Calculated properties

When an O atom (bonded to 3 In; 3.19 Å from the defect) at an O vacancy holding two H (charge 0; as two H on metals; the missing O was bonded to 2 In, 1 Ga and 1 Zn; nearest metals Zn at 2.1 Å, Ga at 2.1 Å, In at 2.2 Å, In at 2.3 Å and In at 3.4 Å) in amorphous In-Ga-Zn-O (In:Ga:Zn = 5:1:3) is calculated with r²SCAN (remark: such values missed their lab check; a learned potential made the glass), the quadrupole coupling C_Q of ¹⁷O is 5.14 MHz and the field-gradient asymmetry η is 0.55.
When the gas-phase reaction between RuOF4 and SiF2 yielding the insertion product RuO(SiF3)F3 is calculated with ωB97X-D3(BJ) (remark: a species has a lower, rearranged form), the Ru-F distance (broken bond, in the product) is 3.27 Å, the Ru-F Mayer bond order (broken bond, in the product) is 0.00, the Ru-Si distance (new bond in the product) is 2.39 Å, the Ru-Si Mayer bond order (new bond in the product) is 0.83, the Si-F distance (new bond in the product) is 1.57 Å and the Si-F Mayer bond order (new bond in the product) is 1.23.
We ran HSE06 + transition-state theory with r2SCAN prefactors on interstitial O in amorphous In-Ga-Zn oxide (In:Ga:Zn = 2:3:1) (mean over sites) (remark: a learned potential made the glass; not checked against measurements; it may sooner change its charge at some sites; a lower hop is often missed) and found that its log10 of the lowest-barrier hop's rate per second (charge -2, the spare oxide ion moves on, at 100 °C) is 1.4, its log10 of the lowest-barrier hop's rate per second (charge -2, the spare oxide ion moves on, at 250 °C) is 4.7 and its log10 of the lowest-barrier hop's rate per second (charge -2, the spare oxide ion moves on, at 400 °C) is 6.5.
When the complex formed by a Nb-on-Hf substitution and a N interstitial (Nb_{Hf}–N_{i}) in baddeleyite-type hafnia (charge +1, spin 1/2, about C1 symmetry, nucleus: O with 1 N at 1.33 Å, 1 Nb at 2.03 Å and 2 Hf at 2.52 to 2.75 Å, part of the defect, 1.33 Å from the atom with the most spin) is calculated with DD-PBE0 on HSE06 geometries (remark: this charge is never the stable one), the isotropic ¹⁷O hyperfine coupling a is -29.6 MHz, the axial ¹⁷O hyperfine coupling b (A∥ = a + 2b) is -61.5 MHz, the quadrupole coupling eQVzz/h of ¹⁷O is -8.27 MHz and the net spin on the atom (in its Voronoi cell) is 0.337 electrons.
We ran r²SCAN on a self-supporting film (orientation (0001), thickness 0.52 nm) of Pd2Al3 intermetallic (P-3m1, #164) ([11-20] transport at 300 K, 5 atomic layers, two Al-terminated surfaces with an as-cut outer Al–Pd interlayer distance of 1.02 Å) (remark: not checked against measurements) and found that its ballistic conductance per width is 4.65 G₀/nm, its ballistic conductance per cross-sectional area is 0.699 ×10¹⁵ S/m², its ratio to the bulk's ballistic conductance per area is 1.30 and its ratio to the bulk's conductivity (at the same constant relaxation time) is 1.27.
When CH4/NiSi2(111) (Si termination, CH3 precoverage 5.2 nm⁻²) (slab cell with a surface area of 1.15 nm²) is calculated with rev-vdW-DF2, the net Bader charge on the adsorbate is -0.02 e, the work function change on adsorption is -0.02 eV and the highest harmonic wavenumber of the adsorbate is 3053 cm-1.
When (Sr, Ti)-codoped AlN in the rocksalt structure (8.33% and 8.33% of cation sites, respectively) (unstressed, disorder represented by a single Al40Sr4Ti4N48 quasirandom cell) is calculated with HSE06 on r2SCAN+rVV10 geometries (remark: the same calculation in r2SCAN+rVV10 missed its lab check), the energy relative to the wurtzite phase is 377.7 meV per formula unit.
We ran RPBE//r2SCAN+rVV10 on the etch step F(g) → F (on the site's own Si), with none of the surface's bonds parted (the first reaction of F• near the Si-Si back bond of (*Si)3SiCl) on (111) surface of silicon with one Cl atop every top-layer Si atom (1.15 nm² slab cell) (remark: r2SCAN+rVV10 missed its lab check on barriers; another bond may react more easily; its electronic state is in doubt; semilocal DFT tends to lower or remove radicals' barriers; the etchant has already bound at the start; the saddle covers only part of the step; the saddle may be that of another motion) and found that its reverse barrier is 0.28 eV.
When SiHMe3 adsorbed on fluorinated rutile SnO2(110), with 4.7 terminal F and 4.7 bridging F per nm² (coverage 0.78 per nm², reacted: split into SiC2H6 (on F) and CH4 (unbound), 1 Si-H and 1 Si-C bonds opened and 1 C-H bond formed) is calculated with RPBE-D3//r2SCAN+rVV10 (remark: not checked against measurements; electrons probably enter the slab's conduction band, so it's sensitive to the cell and method; depends on the slab's thickness; other products may be lower), the reactive adsorption energy from the gas (negative if exothermic) is -3.22 eV.
When the reaction H(surface) + HF(g) → F(surface) + H2(g) on Ge(100)-(2×1), with one H on each dimer atom, after replacing 3.1 H per nm² by F (1.28 nm² cell) is calculated with rev-vdW-DF2//r2SCAN+rVV10 (remark: r2SCAN+rVV10 missed its lab check on metals), the mean reaction energy (from zero up to this coverage) is -0.37 eV and the mean reaction energy (from 1.6 per nm² up to this coverage) is -0.35 eV.
We ran r²SCAN on a Ru-on-Al substitution (RuAl) in niobium trialuminide (NbAl3) (I4/mmm, #139) (most stable of the symmetry-inequivalent sites, chemical-potential limits from the pure elements or the onset of spontaneous vacancies, other compounds neglected) (remark: not checked against measurements) and found that its solution energy (Nb-rich, Ru from bulk Ru) is 0.68 eV and its solution energy (Al-rich, Ru from bulk Ru) is 1.32 eV.
When a parallel bilayer of MgI2 with its upper layer shifted 5/12 of the cell's long diagonal from AbC CaB stacking (sites lettered from the bottom, anions upper-case, AbC AbC at 1/3) is calculated with r2SCAN+rVV10 (remark: not checked against measurements), the energy relative to AbC AbC stacking is 8.05 meV per unit cell and the interlayer spacing between the facing atomic planes is 3.661 Å.
We ran r²SCAN on a vacant O site near the interface of SiO2 on both polar faces of Al0.25Ga0.75N (depth 4.1 Å in a-SiO2 from interface 2 with the N face (000-1) of Al0.25Ga0.75N, site with 2 Si neighbours, E_F = E_V(Al0.25Ga0.75N), referenced to isolated O2 molecules) (remark: one site in one model; not checked against measurements) and found that its formation energy (charge +2) is 4.05 eV, its formation energy (charge +1) is 4.57 eV and its formation energy (charge 0) is 5.11 eV.
We ran r2SCAN on r2SCAN+rVV10 geometries on the reaction Si-CH3 + CH3OH → Si-OCH3 + CH4 of one molecule with one Si-CH3 bond in porous organosilicate glass (SiCOH) with a CH3:Si ratio of 2:3 (Si27C18O45H54 model) (averaged over 3 representative bonds) (remark: barely checked against measurements; the glass is a bond-switching model; probably about 0.2 eV too low, to judge by coupled cluster on molecules) and found that its transition-state energy (relative to the free gas and the empty glass) is 1.87 eV and its activation barrier (from the molecule's lowest state beside the bond) is 2.15 eV.
We ran r²SCAN on V dopant at an Zr lattice site, cation-plane coherent TB on (111), in zirconium nitride (ZrN) (Fm-3m, #225) (remark: not checked against measurements) and found that its segregation energy (on the site nearest the fault plane, negative if bound) is 0.878 eV, its segregation energy (on the lowest site near the fault, negative if bound) is 0.018 eV and its change in the fault energy per 1% of sites (estimated for a dilute random solution) is 13.1 mJ/m².
We ran rev-vdW-DF2 on atomic Al adsorbed on Al/Rh-terminated RhAl(110) precovered with 5.9 Cl per nm² (1.01 nm² cell) (remark: this method missed its lab check on clean surfaces; an adsorbed state may be short-lived) and found that its formation energy (against Al(s)) is -0.14 eV and its change in adsorption energy from the clean surface (positive if weaker) is 0.46 eV.
When Pt on Al's site in InAl3P4 (P-43m) (an ordered alloy) is calculated with r²SCAN (remark: this charge state isn't settled), the distance from the Pt atom to its nearest neighbour, P (charge -1) is 2.35 Å and the displacement of the Pt atom from the lattice site (charge -1) is 0.01 Å.
We ran rev-vdW-DF2 on Al(CH3)3Cl adsorbed on Al-terminated NiAl(100) (remark: this method missed its lab check; a bond is so stretched that an adsorbate may be little more than its pieces; some starts fell apart, so it may be short-lived) and found that its formation energy (against Al(s), CH4(g), HCl(g) and H2(g)) is -1.30 eV.
We ran r2SCAN+rVV10 on a (10-10) slab in vacuum with 6 cation layers cleaved from bulk wurtzite GaN (space group P6_3mc) (bare 2×1 supercell of 33 Å² with 1 Al substituting for Ga, dopants in cation layer 2 from the surface) (remark: this method missed its lab check) and found that its segregation energy from the film's middle (negative if favorable) is 0.000 eV per Al.
We ran r2SCAN molecular dynamics on a recoiling Al atom in AlAs (F-43m) (bonded to 4 As, 144-atom cell at 0 K, kicked along [-1 0.15 0.55], 46° from pointing at a bonded neighbour, on a line that passes 1.1 Å from the As atom 4.6 Å ahead, one trajectory after a recoil of 29.7 eV) and found that its time of the highest potential energy is 158.2 fs, its distance of the struck atom from its site (at the highest potential energy) is 2.77 Å, its closest Al-Al approach in the cell is 2.01 Å, its closest Al-As approach in the cell is 1.52 Å and its closest As-As approach in the cell is 2.15 Å.
We ran r2SCAN+rVV10 on rescaled r2SCAN geometries on one C atom captured by the Ta monovacancy in tantalum nitride Ta5N6 (P6_3/mcm, #193) (the lowest of the inequivalent Ta sites, C next to 1 N, host N/Ta displaced off the lattice sites) (remark: not checked against measurements; the real crystal is probably full of vacancies, unlike this ideal one; a site further from the vacancy may bind it more) and found that its binding energy of interstitial C to the vacancy (positive if they attract, without zero-point energy) is -0.24 eV and its binding energy of interstitial C to the vacancy (positive if they attract, with zero-point energy from r2SCAN) is -0.24 eV.
We ran LDA + Kubo-Greenwood on PBEsol geometries on amorphous Ni36Al24N40 (melt-quenched, begun with parallel moments, atoms at rest, two spin channels in parallel) (remark: the same calculation in PBEsol missed its lab check on glasses; spin mixing could raise it; the true value may be far higher, owing to localization; functionals differ widely on it; some light atoms bonded to each other; its elements have begun to separate, so it may depend on the cell's size; not fully relaxed; a learned potential made the glass) and found that its residual resistivity is 465 μΩ cm.
When the complex formed by a Be-on-Si substitution and a Ti-on-Si substitution (BeSi–TiSi) in 4H-silicon carbide (4H polytype, charge -2, on the Si site with 4 C at 1.89 to 1.90 Å and the Si site with 4 C at 1.88 to 1.89 Å, atom: Be with 4 C at 1.88 to 1.92 Å, part of the defect) is calculated with r2SCAN ΔSCF (remark: such values missed their lab check, which had only other elements), the core-level Be 1s binding-energy shift (relative to Be on Si's site at charge -2) is 0.16 eV.
We ran rev-vdW-DF2 on the band of the antisymmetric deformation of CH3 bonded to Si (6 modes per cell) at the reacting site after the step SiHMe3 → SiMe3* + H* on pristine Ir(111) slab (1.0 nm² per periodic cell) (remark: not checked against measurements; the product may have lower forms) and found that its infrared intensity (per cell, field normal to the surface) is 2.8 km/mol.